When ordered ZnGe₀.₅Si₀.₅As₂ (P222₁) is calculated with hybrid DFT (HSE06), the net magnetic moment is 0.0 μB/atom. When BaLa₄Ti₄O₁₅ (P3c1) is calculated with DFT (r2SCAN), the net magnetic moment is 0.0 μB/atom. When LiBiTe2 (Fdd2) is calculated with r²SCAN+rVV10, the net magnetic moment is 0.0 μB/atom. We ran r²SCAN+U on TaMo2O6 (P42nm) and found that its net magnetic moment is 0.0 μB/atom. We ran DFT (r2SCAN) on Sc₂AlSi₂ (P4/mbm) and found that its net magnetic moment is 0.0 μB/atom. We ran DFT (r2SCAN) on SrHg₄Cd (P6̄) and found that its net magnetic moment is 0.0 μB/atom. We ran r²SCAN+rVV10 on ordered Rb₂Mg₁.₅Hg₁.₅Te₄ (P1̄) and found that its net magnetic moment is 0.0 μB/atom. We ran r²SCAN+rVV10 on MgGeSe₃ (Pm) and found that its net magnetic moment is 0.0 μB/atom.